Within TASK, extra H atom at an interstitial site near the amorphous HfO2/amorphous SiO2 interface (amorphous SiO2 layer, 2.1 Å away from interface 1, bonded to 1 oxygen when the charge is +1, and to 1 hafnium and 1 silicon when it is -1) (remark: one site in one model; shallow levels aren't counted; its depth differs with its charge) is found to have a preferred charge state for a Fermi level at the valence band top of amorphous HfO2 of 1 e and a stable charge state at the CBM of amorphous HfO2 of -1 e.
Within r²SCAN, V_O near the a-HfO2/a-Al2O3 interface (at a depth of 5.2 Å in amorphous HfO2 from interface 2, 4-fold coordinated by Hf) (remark: one site in one model; shallow levels aren't counted; a lower structure may be missing) is found to have a preferred charge state for a Fermi level at the valence band top of amorphous HfO2 of 2 e and a stable charge state at the CBM of amorphous HfO2 of -1 e.